Simulation summary

r²SCAN+rVV10 run on substrate-free HfO2 film 10 cation layers thick, cut parallel to the (110) plane of the monoclinic P21/c crystal, without adsorbed species (remark: not checked against measurements) finished: ECoN in cation layer 1 from the surface (mean of both sides) = 5.3, ECoN in cation layer 2 from the surface (mean of both sides) = 6.5, ECoN in cation layer 3 from the surface (mean of both sides) = 6.7, ECoN in cation layer 4 from the surface (mean of both sides) = 6.7, ECoN in cation layer 5 from the surface (mean of both sides) = 6.8
r²SCAN+rVV10 run on vacuum-separated Hf0.5Zr0.5O2 (111) slab containing 5 cation planes and constructed from the non-centrosymmetric orthorhombic structure (space group Pca2_1), c-axis polarization, alternating hafnium and zirconium planes, uptake of 3 H2O per face, negative face gaining 1 H⁺ from the positive face, both per 45 Å² cell (remark: not checked against measurements) finished: effective CN in cation plane 1, counted from the surface toward which the polarization points = 6.5, effective CN in cation plane 2, counted from the surface toward which the polarization points = 6.7, effective CN in cation plane 3, counted from the surface toward which the polarization points = 6.8, effective CN in cation plane 4, counted from the surface toward which the polarization points = 6.8, effective CN in cation plane 5, counted from the surface toward which the polarization points = 6.6